Computed values

DFT-r2SCAN run on cubic IrAl (Pm-3m, No. 221), F interstitial (F_i), most favorable position, F surrounded by 2 Al and 2 Ir atoms (remark: the real crystal is probably full of vacancies, unlike this ideal one) finished: energy quantum of the softest of the three localised fluorine vibrations with the host held fixed = 41 meV, F vibrational energy ħω (middle of three modes, frozen host lattice) = 44 meV, energy of the highest of the three local vibrational modes of F in a frozen host lattice = 62 meV
DFT-r2SCAN run on cubic Ir (Fm-3m, No. 225), F hopping between interstitial positions, F in 6-fold Ir coordination at the rate-determining saddle point for three-dimensional diffusion finished: vibrational quantum of F for the lower of two modes orthogonal to the reaction coordinate (rigid host) = 51 meV, higher vibrational energy ħω of F perpendicular to the migration path (host atoms fixed) = 68 meV
DFT-r2SCAN run on tetragonal Ru2Al3 (I4/mmm, No. 139), one F atom captured by the Al monovacancy, energetically most favorable Al site, F adjacent to 4 Al and 1 Ru finished: energy quantum of the softest of the three localised fluorine vibrations with the host held fixed = 18 meV, F vibrational energy ħω (middle of three modes, frozen host lattice) = 23 meV, energy of the highest of the three local vibrational modes of F in a frozen host lattice = 37 meV
DFT-r2SCAN run on cubic TaC (Fm-3m, No. 225), one F atom captured by the Ta monovacancy, F surrounded by 5 Ta and 7 C, with matrix C pushed off the regular sites finished: energy quantum of the softest of the three localised fluorine vibrations with the host held fixed = 26 meV, F vibrational energy ħω (middle of three modes, frozen host lattice) = 26 meV, energy of the highest of the three local vibrational modes of F in a frozen host lattice = 31 meV
DFT-r2SCAN run on hexagonal TaN (P-62m, No. 189), F hopping between interstitial positions, migration through the N site with F kicking out its occupant, at the energy maximum of the 3D diffusion pathway, F adjacent to 4 Ta and 4 N, off-lattice host N finished: vibrational quantum of F for the lower of two modes orthogonal to the reaction coordinate (rigid host) = 52 meV, higher vibrational energy ħω of F perpendicular to the migration path (host atoms fixed) = 72 meV
DFT-r2SCAN run on trigonal Ta2N (P-31m, No. 162), F hopping between interstitial positions, F adjacent to 4 Ta and 2 N at the highest saddle for diffusion parallel to the (001) plane finished: vibrational quantum of F for the lower of two modes orthogonal to the reaction coordinate (rigid host) = 26 meV, higher vibrational energy ħω of F perpendicular to the migration path (host atoms fixed) = 63 meV
DFT-r2SCAN run on cubic W (Im-3m, No. 229), F interstitial (F_i), F at its preferred site, with 4 W in its coordination shell finished: energy quantum of the softest of the three localised fluorine vibrations with the host held fixed = 49 meV, F vibrational energy ħω (middle of three modes, frozen host lattice) = 73 meV, energy of the highest of the three local vibrational modes of F in a frozen host lattice = 73 meV
RPBE run on Ni (Fm-3m), F trapped at a vacancy, ferromagnetic, F next to 9 Ni finished: energy quantum of the softest of the three localised fluorine vibrations with the host held fixed = 16 meV, F vibrational energy ħω (middle of three modes, frozen host lattice) = 16 meV, energy of the highest of the three local vibrational modes of F in a frozen host lattice = 20 meV
DFT-r2SCAN run on cubic ScAl (Pm-3m, No. 221), one F atom captured by the Sc monovacancy, 2 Al and 3 Sc around the fluorine atom finished: energy quantum of the softest of the three localised fluorine vibrations with the host held fixed = 26 meV, F vibrational energy ħω (middle of three modes, frozen host lattice) = 27 meV, energy of the highest of the three local vibrational modes of F in a frozen host lattice = 31 meV
DFT-r2SCAN run on cubic Mo3Si (Pm-3n, No. 223), F interstitial (F_i), most favorable position, F surrounded by 1 Si and 3 Mo atoms finished: energy quantum of the softest of the three localised fluorine vibrations with the host held fixed = 43 meV, F vibrational energy ħω (middle of three modes, frozen host lattice) = 53 meV, energy of the highest of the three local vibrational modes of F in a frozen host lattice = 60 meV
DFT-r2SCAN run on hexagonal Ru (P6_3/mmc, No. 194), F hopping between interstitial positions, F in 3-fold Ru coordination at the rate-determining saddle point for three-dimensional diffusion finished: vibrational quantum of F for the lower of two modes orthogonal to the reaction coordinate (rigid host) = 74 meV, higher vibrational energy ħω of F perpendicular to the migration path (host atoms fixed) = 75 meV
DFT-r2SCAN run on AuAl2 (Fm-3m), interstitial F, another low site, F next to 2 Al, 1.50 Å from the nearest ideal Al site finished: energy quantum of the softest of the three localised fluorine vibrations with the host held fixed = 8 meV, F vibrational energy ħω (middle of three modes, frozen host lattice) = 33 meV, energy of the highest of the three local vibrational modes of F in a frozen host lattice = 66 meV
DFT-r2SCAN run on Ni3Si (Pm-3m), F trapped at a vacancy of Ni, F next to 1 Si and 2 Ni finished: energy quantum of the softest of the three localised fluorine vibrations with the host held fixed = 27 meV, F vibrational energy ħω (middle of three modes, frozen host lattice) = 39 meV, energy of the highest of the three local vibrational modes of F in a frozen host lattice = 43 meV
DFT-r2SCAN run on orthorhombic TiSi2 (Fddd, No. 70), F hopping between interstitial positions, at the highest-energy saddle point for 3D diffusion, F coordinated by 1 Si and 1 Ti finished: vibrational quantum of F for the lower of two modes orthogonal to the reaction coordinate (rigid host) = 47 meV, higher vibrational energy ħω of F perpendicular to the migration path (host atoms fixed) = 58 meV
DFT-r2SCAN run on Ti2N (P42/mnm), F migration by the interstitial mechanism, at the highest saddle for diffusion along [001], F next to 4 Ti and 4 N finished: vibrational quantum of F for the lower of two modes orthogonal to the reaction coordinate (rigid host) = 54 meV, higher vibrational energy ħω of F perpendicular to the migration path (host atoms fixed) = 54 meV
DFT-r2SCAN run on Mo (Im-3m), interstitial F, most stable site, F next to 4 Mo finished: energy quantum of the softest of the three localised fluorine vibrations with the host held fixed = 43 meV, F vibrational energy ħω (middle of three modes, frozen host lattice) = 67 meV, energy of the highest of the three local vibrational modes of F in a frozen host lattice = 67 meV
DFT-r2SCAN run on orthorhombic TiSi (Pnma, No. 62), one F atom captured by the Si monovacancy, fluorine with 3 Ti in its first coordination shell finished: energy quantum of the softest of the three localised fluorine vibrations with the host held fixed = 24 meV, F vibrational energy ħω (middle of three modes, frozen host lattice) = 25 meV, energy of the highest of the three local vibrational modes of F in a frozen host lattice = 56 meV
DFT-r2SCAN run on cubic PtAl2 (Fm-3m, No. 225), F interstitial (F_i), most favorable position, F surrounded by 2 Al and 1 Pt atoms finished: energy quantum of the softest of the three localised fluorine vibrations with the host held fixed = 9 meV, F vibrational energy ħω (middle of three modes, frozen host lattice) = 48 meV, energy of the highest of the three local vibrational modes of F in a frozen host lattice = 56 meV